First-principles data

At the DFT-PBEsol level, substitutional gold on the platinum site (14-fold site) in Mg4Pt3 (R-3m, no. 166) (1 in 12) shows an energy of substitution of 0.31 eV.

According to r2SCAN+SOC, substitutional nitrogen on the boron site in ditungsten boride (I4/mcm, no. 140) (1 in 8) has an energy of substitution of 3.09 eV.

According to DFT-r2SCAN, substitutional chlorine on the selenium site (site 2 of 3) in Ba6SSe5 (C2/m, no. 12) (1 in 20) has an energy of substitution of 0.07 eV.

According to MACE-MPA-0 (machine-learned potential), substitutional iridium on the cobalt site in TaCoAl5 (P4/mmm, no. 123) (1 in 4) has an energy of substitution of -0.66 eV.

At the DFT (LDA) level, F substituting for O (3-fold site) in Sr2ScZrO6 (C2/m) (1 in 18) (remark: doubtful: it includes the strain energy of another functional's geometry) shows an energy of substitution of -3.41 eV.

At the DFT-r2SCAN level, Mn substituting for Zn (site 1 of 2) in ZnAs2 (P21/c) (1 in 8) shows an energy of substitution of 0.25 eV.

At the DFT-PBEsol level, substitutional gallium on the tin site in La3Ir2PtSn3 (P31m, no. 157) (1 in 9) shows an energy of substitution of 0.35 eV.

At the DFT-PBEsol level, substitutional silicon on the phosphorus site in Cd3PI3 (Pm, no. 6) (1 in 4) shows an energy of substitution of 1.99 eV.

According to r2SCAN+D4+SOC, substitutional lanthanum on the strontium site in SrZnF5 (C2/c, no. 15) (1 in 4) (remark: doubtful: it includes the strain energy of another functional's geometry) has an energy of substitution of -5.31 eV.

At the PET-MAD-S 1.6 (machine-learned potential) level, Ag substituting for Cu in HgBa2CuO4 (P4/mmm) (1 in 4) shows an energy of substitution of 1.29 eV.

At the MACE-MPA-0 (machine-learned potential) level, substitutional calcium on the magnesium site (site 2 of 2) in Mg3Sc9O2 (P-3m1, no. 164) (1 in 6) shows an energy of substitution of 1.44 eV.

At the DFT (LDA) level, substitutional palladium on the titanium site in ordered Hf0.5Ti0.5O2 (Pnc2, no. 30) (1 in 4) (remark: doubtful: it includes the strain energy of another functional's geometry) shows an energy of substitution of 8.65 eV.

According to DFT (LDA), substitutional fluorine on the oxygen site in Hf3O (P6322, no. 182) (1 in 6) (remark: doubtful: it includes the strain energy of another functional's geometry) has an energy of substitution of 2.49 eV.

According to PET-OMat-S (machine-learned potential), Bi substituting for Nb in Rb2NbCl6 (Fm-3m) (1 in 4) has an energy of substitution of 1.19 eV.

According to DFT-HSE06, Pd substituting for Pt (site 1 of 3) in La2Pt4Al3Si (P-4m2) (1 in 16) has an energy of substitution of 0.40 eV.

At the DFT (LDA) level, substitutional nitrogen on the selenium site in 2H-tantalum diselenide (P63/mmc, no. 194) (1 in 16) (remark: doubtful: it includes the strain energy of another functional's geometry) shows an energy of substitution of -0.25 eV.

According to DFT-HSE06, substitutional gold on the rhodium site (4-fold site) in La2Rh3PtP4 (C222, no. 21) (1 in 9) (remark: doubtful: it includes the strain energy of another functional's geometry) has an energy of substitution of 0.90 eV.

According to DFT-r2SCAN, substitutional bismuth on the antimony site in Mg8LaSb6 (R-3, no. 148) (1 in 12) has an energy of substitution of 0.47 eV.

At the DFT-PBEsol level, substitutional tin on the tantalum site in ordered Ta0.5Nb0.5NiAl2 (Cm, no. 8) (1 in 4) shows an energy of substitution of 0.75 eV.

According to DFT-r2SCAN, substitutional bismuth on the arsenic site in tetragonal Cu3AsS4 (1 in 4) has an energy of substitution of 0.32 eV.

At the DFT-PBEsol level, substitutional titanium on the tantalum site in Ta2Co (I4/mcm, no. 140) (1 in 16) shows an energy of substitution of 0.02 eV.

At the DFT-r2SCAN level, Sb substituting for Ge (next to 4 Ir and 2 Pt) in Ir3PtGe4 (Pm) (1 in 16) shows an energy of substitution of 0.32 eV.

According to PET-OMat-S (machine-learned potential), substitutional nickel on the iron site in ZrFeZn4 (F-43m, no. 216) (1 in 4) has an energy of substitution of 0.09 eV.

According to DFT-HSE06, substitutional indium on the molybdenum site in molybdenum diphosphide (Cmc21, no. 36) (1 in 12) has an energy of substitution of 4.90 eV.